Within HSE06 with spin–orbit coupling, the interface of CdSTe (93.75% Te) with HgCdTe (37.5% Hg) (substrate: CdTe(110)) is found to have a conduction-band offset (Hg$_{0.375}$Cd$_{0.625}$Te minus CdS$_{0.0625}$Te$_{0.9375}$) of -0.339 eV, a valence-band offset (CdS$_{0.0625}$Te$_{0.9375}$ minus Hg$_{0.375}$Cd$_{0.625}$Te) of -0.210 eV, a computed band gap of CdS$_{0.0625}$Te$_{0.9375}$ of 1.151 eV and a computed band gap of Hg$_{0.375}$Cd$_{0.625}$Te of 0.603 eV. Within r2SCAN+rVV10, Hf (0001) grown on PtTe$_{2}$ (0001) is found to have a work of interfacial separation of 2.10 J/m², a minimum interfacial distance of 2.79 Å and a CPD of 0.29 eV. an a-P$_{0.8}$B$_{0.2}$O$_{1.67}$N$_{0.42}$ gate dielectric on 4H-SiC was studied in r2SCAN with hybrid band edges (remark: a learned potential made the glass; this method failed a lab check: barrier for electrons), where its conduction-band offset (P$_{0.8}$B$_{0.2}$O$_{1.67}$N$_{0.42}$ minus 4H-SiC) equals 3.98 eV. CoAl (110) on a Pb-terminated tetragonal perovskite-type PbTiO$_{3}$ (100) substrate was studied in r2SCAN+rVV10 (remark: the interface didn't stay intact), where its interlayer distance at the interface equals 1.62 Å. the interface of KTa$_{0.75}$Nb$_{0.25}$O$_{3}$ with Ba$_{0.5}$Ca$_{0.5}$HfO$_{3}$ (substrate: KTa$_{0.75}$Nb$_{0.25}$O$_{3}$(001)) was studied in a dielectric-dependent hybrid with spin–orbit coupling (remark: this method failed a lab check: barrier for electrons), where its conduction-band offset (Ba$_{0.5}$Ca$_{0.5}$HfO$_{3}$ minus KTa$_{0.75}$Nb$_{0.25}$O$_{3}$) equals 2.256 eV. Within r2SCAN+rVV10 with HSE06 band edges, SiC (111)B [F$\bar{4}$3m] on top of SrAu$_{2}$O$_{4}$ (100) is found to have a valence-band offset (SiC minus SrAu$_{2}$O$_{4}$) of 0.60 eV and a conduction-band offset (SiC minus SrAu$_{2}$O$_{4}$) of -0.30 eV. Within r2SCAN+rVV10, Si (100) grown on KN$_{3}$ (001) is found to have a work of interfacial separation of 0.82 J/m², a minimum interfacial distance of 1.76 Å and a potential step due to the interface dipole of 0.40 eV. Pt(001) on InTaO4(010) (wolframite structure) was studied in r2SCAN+rVV10, where its interlayer distance at the interface equals 2.04 Å. Cd$_{2}$SeTe (001) with a Ti overlayer was studied in r2SCAN with HSE06 band edges (remark: this method failed a lab check: a barrier's change between two contacts on one III–V crystal; this method failed a lab check: a barrier's change between two nitrides or other such compounds on Si or Ge), where its electron injection barrier equals -0.09 eV and its hole injection barrier equals 1.18 eV. Within r2SCAN with HSE06 band edges, BP (001) with a Fe$_{3}$Si overlayer (remark: this method failed a lab check: a barrier's change between two contacts on one III–V crystal; this method failed a lab check: a barrier's change between two nitrides or other such compounds on Si or Ge) is found to have an electron injection barrier of 1.21 eV and a hole injection barrier of 0.74 eV. Li (110) on a Si$_{3}$N$_{4}$ (10$\bar{1}$0) (β-silicon nitride type) substrate was studied in r2SCAN+rVV10, where its interlayer distance at the interface equals 1.24 Å. Within r2SCAN+rVV10, monolayer WSi2N4 on Mg(10-10) is found to have an unrelaxed W$_{sep}$ of 0.235 J/m², an equilibrium interlayer distance d$_{eq}$ of 3.495 Å, a WF of the contact of 3.678 eV and a shift of the vacuum level caused by the 2D overlayer of -0.380 eV. P-3m1 MgBe2N2(0001) on I41/amd YPO4(110) was studied in r2SCAN+rVV10, where its work of interfacial separation equals 0.95 J/m², its minimum interfacial distance equals 1.69 Å and its potential step due to the interface dipole equals -0.25 eV. a film of LuMg (110) on YAlO$_{3}$ (100) was studied in r2SCAN+rVV10 with HSE06 band edges (remark: this method failed a lab check: a barrier's change between two metals on one substrate), where its electron injection barrier equals 2.17 eV and its hole injection barrier equals 5.19 eV. Within r2SCAN+rVV10, PbZrO$_{3}$ (001) (distorted by relaxation) grown on FeCo (110) (remark: this method missed its lab check) is found to have an out-of-plane static permittivity of the film's bulk crystal of 89.1 and an optical dielectric constant of the film's bulk crystal along the film normal of 5.72. a crystalline MoZrN$_{2}$/a-HfO$_{2}$ gate stack was studied in DFT-r2SCAN (remark: a learned potential made the glass; this method failed its lab check), where its eWF equals 3.592 eV.